amorphous SiO$_{2}$ surface bearing 4.1 OH groups per nm², reaction CoCp(CO)2 → Co(C5H5)(CO)* + CO (CoCp(CO)2 = dicarbonyl(cyclopentadienyl)cobalt) at a full inhibitor layer of (dimethylamino)trimethylsilane (bound by SiMe3(NMe2) + H* → SiC3H9* + C2H7N; 2.8 per nm²), less one molecule per cell,, supercell area of 1.45 nm²; HSE06-D3(BJ)//r2SCAN+rVV10 (remark: not checked against measurements; one patch of a glass that a learned potential made; the slab has a lower form); reaction energy (from the separated reactants to the adsorbed products) 1.23 eV; reaction energy (from the separated reactants to the separated products) 1.24 eV
amorphous HfO$_{2}$ surface bearing 6.7 OH groups per nm², reaction HfCl4 → HfCl3* + Cl* at a full inhibitor layer of butyl(dimethylamino)dimethylsilane (bound by SiMe2(nBu)(NMe2) + H* → SiC6H15* + C2H7N; 2.5 per nm²), supercell area of 1.19 nm²; ωB97M-V//r2SCAN+rVV10 (remark: not checked against measurements; in the adsorbed product the ligand only bridges to the surface; one patch of a glass that a learned potential made; other bonds change too); reaction energy (from the separated reactants to the adsorbed products) -1.87 eV